formula  space group  case  theory  remark  result
ordered Sn₀.₅Si₀.₅O₂  I4₁md, no. 109  -1.2% equibiaxial strain in (001)  r²SCAN  -  m_h* (harmonic average over directions) 1.362 mₑ; E_strained − E_unstrained 3.826 meV/atom; mean in-plane stress σ_∥ (positive = tensile) -4.763 GPa
YInAlGaO₆  R3, no. 146  -0.5% equibiaxial strain in (0001)  r2SCAN+D3(BJ)-ATM  -  m_h* (harmonic average over directions) 2.280 mₑ
perovskite calcium hafnate  -  -  LDA  -  m_h* (harmonic average over directions) 0.807 mₑ
Cd7MgSe8  P3m1  -  LDA  -  m_h* (harmonic average over directions) 0.184 mₑ
ordered Sn₀.₂₅Ge₀.₂₅Si₀.₅O₂  P3, no. 143  +0.8% equibiaxial strain in (0001)  GLLB-SC  -  m_h* (harmonic average over directions) 3.460 mₑ
ordered Sn₀.₂₅Ge₀.₅Si₀.₂₅O₂  C2/m, no. 12  under uniaxial strain of -0.5% in the [001] direction  PBE+D3(BJ)  -  m_h* (harmonic average over directions) 1.454 mₑ
YAl₅N₆  P3m1, no. 156  +1.5% equibiaxial strain in (112̄0)  PBE  -  m_h* (harmonic average over directions) 0.997 mₑ; E_strained − E_unstrained 5.544 meV/atom; mean in-plane stress σ_∥ (positive = tensile) 5.093 GPa
Sc₅AlN₆  C2/m, no. 12  -  r²SCAN  -  m_h* (harmonic average over directions) 0.394 mₑ
GaAlNP  Cm, no. 8  -3% equibiaxial strain in (010)  PBE  -  m_h* (harmonic average over directions) 0.279 mₑ; E_strained − E_unstrained 19.10 meV/atom; mean in-plane stress σ_∥ (positive = tensile) -6.570 GPa
germanium carbide (GeC)  P3m1, no. 156  -4.5% equibiaxial strain in (0001)  LDA  -  m_h* (harmonic average over directions) 0.519 mₑ
magnesium metagermanate (MgGeO₃)  C2/m, no. 12  -2% equibiaxial strain in (001)  PBEsol  doubtful  m_h* (harmonic average over directions) 2.801 mₑ; E_strained − E_unstrained 8.346 meV/atom
YSc₃Ga₂N₆  P3m1, no. 156  -  r²SCAN  -  m_h* (harmonic average over directions) 0.529 mₑ
GeSi5N8  I-4  -  GFN1-xTB (tight binding)  doubtful  m_h* (harmonic average over directions) 2.461 mₑ
Y₂CdS₄ thiospinel  -  at a pressure of 1 GPa  r²SCAN  -  m_h* (harmonic average over directions) 0.564 mₑ
SnGe₂O₆  C2, no. 5  -2% equibiaxial strain in (010)  LDA  doubtful: it relaxed to a cell whose proportions differ from the given one's by over 8%  m_h* (harmonic average over directions) 1.944 mₑ; E_strained − E_unstrained 2.892 meV/atom; mean in-plane stress σ_∥ (positive = tensile) -1.790 GPa
La2PbSnO6  R-3  -  PBE  -  m_h* (harmonic average over directions) 1.964 mₑ
Hf2TiO6  Immm  -  PBEsol  doubtful  m_h* (harmonic average over directions) 0.664 mₑ
Pb2LaTaO6  C2/m  -  PBE  -  m_h* (harmonic average over directions) 0.901 mₑ
Ga3AlN4  Pm  -3% biaxial strain in the (001) plane, other dimensions held  revTPSS  -  m_h* (harmonic average over directions) 0.530 mₑ
GaB₂N₂P  Amm2, no. 38  -  r2SCAN+rVV10  doubtful  m_h* (harmonic average over directions) 0.721 mₑ
Sr₂TiSnO₆  P4/mmm, no. 123  -  LDA  doubtful  m_h* (harmonic average over directions) 1.070 mₑ
ZrSSe  -  two-dimensional crystal  vdW-DF-C09  -  m_h* (harmonic average over directions) 0.194 mₑ
Cs₃YBr₆  Fm3̄m, no. 225  at a pressure of 1.5 GPa  r²SCAN  doubtful  m_h* (harmonic average over directions) 2.324 mₑ
Ca₃Mn₂O₈  R3̄m, no. 166  -  r²SCAN  -  m_h* (harmonic average over directions) 2.094 mₑ; max. atomic spin moment m_s 1.678 Bohr magnetons